Simulation summary

* alpha-germanium, defect pair of substitutional indium and a single vacancy, at the measured lattice, charge 0, spin 1/2, about C2h symmetry, nucleus: Ge with 4 Ge at 2.45 to 2.46 Å, 8.22 Å from the atom with the most spin, mean of 2 alike: PBEsol on HSE06 geometries (remark: probably depends on the cell's size; sensitive to the k-mesh; the isotropic part lacks core polarization) isotropic hyperfine coupling A<sub>iso</sub> of the ⁷³Ge nucleus -4.66 MHz, ⁷³Ge dipolar hyperfine constant T (A∥ = a<sub>iso</sub> + 2T) -0.16 MHz